## pristine tetragonal W₂N(001) adopting the β-Mo₂N structure, inhibitor layer of (dimethylamino)trimethylsilane (bound by SiMe3(NMe2) → SiC5H14N* + ½ H2), surface cell area 1.46 nm², 0.7 molecules nm⁻²
r2SCAN+rVV10 results
remark: the slab has a lower form
average C-W bond length to the surface: 2.20 angstrom
average N-W bond length to the surface: 2.36 angstrom
mean fragment charge (Bader) for the largest adsorbed piece of a molecule: -0.55 e
shift in the slab cell's dipole moment on inhibitor coverage, relative to the uninhibited surface (positive end towards vacuum counted as positive): 0.61 e Å